DFT results

## Zr2MnRh (space group P4/mmm), (110) surface, 4.5 Å film
PBEsol+DMFT results
largest long-lived d-shell local moment in the paramagnetic state: 0.533 Bohr magnetons
largest unscreened (instantaneous) d-shell local moment: 2.072 Bohr magnetons
quasi-particle mass in units of the bare band mass: 1.224

## Li2H2Zn2C2SeO7 (space group Cm), widely separated impurity pair
MACE-MPA-0 (machine-learned potential) results
energy of the pair relative to the two isolated defects: -0.378 eV

## Y2Co4GaGe3 (space group C222), Al substituting for Ge (4-fold site), 1 in 9
r²SCAN+SOC results
substitution energy: 0.10 eV

## Sr2CuO2Cl (space group R-3m), N substituting for O, 1 in 8
DFT (r2SCAN) results
unit-cell parameter a: 4.023 Å
unit-cell edge length c: 27.49 Å
mean dopant–nearest-neighbour distance: 1.730 Å
relative variation of the volume per atom: 0.703 %

## RbC (space group Pnma), (010) facet, 11.7 Å thick film
DFT (r2SCAN) results
ionization potential (IP): 3.16 eV

## MnBi2Te4 (space group P-1), neutral Mn vacancy (site 2 of 2), 28-atom cell
DFT (r2SCAN) results
remark: not the ground state
total spin magnetic moment of the cell: 13 Bohr magnetons
largest local spin magnetic moment μ_spin: 4.481 Bohr magnetons

## Mg2RuCoSb2 (space group C2/c), Ru_Sb^0 center, 24 atoms/cell
DFT (PBEsol) results
mean outward relaxation of the nearest neighbours around the defect: -0.103 Å
maximum atomic displacement in the host lattice: 0.436 Å

## YSc4CuS8 (space group R3m), As_S center (next to 1 Cu and 3 Sc), 1 out of 16
r²SCAN+D3(BJ)-ATM results
substitution energy: 2.94 eV